Computed values

Formula	Space group	Functional	Result
In₃Mg₃Ni₂Pd	P6̄2m, no. 189	DFT-r2SCAN	Ni 3d PDOS per atom integrated over occupied states 9.0; nickel 3d band centre (filled states only, Fermi level at zero) -1.49 eV; Pd 4d PDOS per atom integrated over occupied states 9.6; palladium 4d band centre (filled states only, Fermi level at zero) -3.51 eV; In 5s PDOS per atom integrated over occupied states 1.4; indium 5s band centre (filled states only, Fermi level at zero) -5.92 eV
Br₆LiSn₂Tl	R3, no. 146	r2SCAN+rVV10 shifted to the HSE06 gap	real part of the refractive index at 589 nm with the electric field perpendicular to c 2.42; refractive index n in the crystallographic c direction at λ = 589 nm 2.46
BeBr₄Ge	Cmcm, no. 63	r2SCAN+rVV10	heat of formation -0.8 eV atom⁻¹
C₇H₂Cl₃N	P2₁/c, no. 14	r2SCAN+rVV10	mean atoms-in-molecules (AIM) basin volume for C 10.5 Å³; mean atoms-in-molecules (AIM) basin volume for H 6.3 Å³; mean atoms-in-molecules (AIM) basin volume for N 16.9 Å³; mean atoms-in-molecules (AIM) basin volume for Cl 29.9 Å³
BiSn₃Te₄Y₈	R3̄m, no. 166	r2SCAN+rVV10	ratio of absorption cross-section to particle volume for a small sphere suspended in water at wavelengths of 400 to 700 nm 15 μm²/μm³; ratio of absorption cross-section to particle volume for a small sphere suspended in water at wavelengths of 700 to 1350 nm 5.3 μm²/μm³
BiDy	Fm3̄m, no. 225	r2SCAN+rVV10	bulk modulus B_0 62 GPa
C₂₀H₁₄Br₂	P2₁/c, no. 14	r2SCAN+rVV10 shifted to the HSE06 gap	index of refraction at 589 nm along a principal axis tilted 10° from a 1.98; n (λ = 589 nm, E nearly ⊥ ab) 2.19; refractive index for 589 nm light polarised parallel to the b-axis 2.28
Ca₃Cu₃O₁₆P₄	P2₁/c, no. 14	DFT-r2SCAN	C11 131 GPa; C12 32.1 GPa; C13 56.8 GPa; C22 116 GPa; C23 50.7 GPa; C33 178 GPa